DFT results

(110)-oriented AlBiS2 surface (space group P2/c), 9.6 Å thick film by r2SCAN => surface energy σ 0.53 J/m2
Mo2Se3Te, neutral V_Te in a sheet, 36-atom supercell by HSE12s (remark: doubtful) => ionization potential 5.87 eV
(100)-oriented CaCu2GeSe4 surface (space group I-42m), 6.1 Å thick film by r2SCAN+rVV10+SOC (remark: doubtful: it includes the strain energy of another functional's geometry) => surface energy σ 0.74 J/m2
Mo6SnSe8 (space group R-3), As_Sn, on 1 of 4 sublattice sites by r2SCAN => cell length a 9.690 Å, c lattice constant 11.84 Å, doped-site bond distance d_avg, averaged over the 8 nearest neighbours 3.072 Å, relative change in volume per atom 1.486 %
MnCo2Ge (space group Fm-3m), Ga_Mn, on 1 of 8 sublattice sites by r2SCAN => mean density of states in a window of roughly ±0.4 eV centred on E_F 0.401 states/eV per atom, total magnetic moment per cell 36.42 μ_B, maximum atom-resolved spin moment 3.289 μ_B
(010)-oriented NiSbO2 surface (space group C222_1), 8.4 Å thick film by PBEsol => vacuum work function 4.08 eV
(11-20)-oriented Y4PdCu2Zn surface (space group R-3m), 12.2 Å thick film by r2SCAN => mean density of states in a window of roughly ±0.2 eV centred on E_F 0.729 states/eV per atom
RhPtCu2 (space group R3m), (11-20) surface, 4.0 Å film by SOGGA => mean density of states in a window of roughly ±0.2 eV centred on E_F 1.427 states/eV per atom